SrP₆N₁₂H₄ (space group Cmce, No. 64), element: N / BSE on r2SCAN / energy of the first N K-edge peak below the conduction band minimum (BSE) 0.1 eV / X-ray linear dichroism (XLD) at the nitrogen K edge 2.58 Mb